RPBE on rescaled rev-vdW-DF2 geometries gives a layer of atomic O on the Ni/Si-terminated NiSi(111) surface (axes b < a < c, 10.4 O atoms/nm²) (remark: the same calculation in rev-vdW-DF2 missed its lab check on pure metals; the layer reconstructs the surface, and other reconstructions may be lower) a mean adsorption energy per O atom (O taken from gaseous H2O minus H2, negative if exothermic) of -0.86 eV.